Computed values

crystal  symmetry  system  theory  remark  average outward displacement of the defect's nearest neighbors [Å]  maximum displacement of a host atom from its unrelaxed position [Å]
Pt3In7 intermetallic  Im-3m, cubic  neutral platinum-on-indium antisite defect (7-fold site), 40 atoms/cell  DFT-PBEsol  -  -0.078  0.223
Nb3CN2  P-6m2, hexagonal  neutral niobium monovacancy (next to 6 N), 24 atoms/cell  DFT (r2SCAN)  -  0.110  0.125
CoNi2Si6 (cobalt nickel silicide)  P-3m1, trigonal  neutral nickel monovacancy, 36 atoms/cell  DFT-PBE  -  -0.109  0.136
ScRuFe2O6  R3  neutral Fe-on-Sc antisite, 40-atom cell  DFT-PBE  doubtful  -0.042  0.107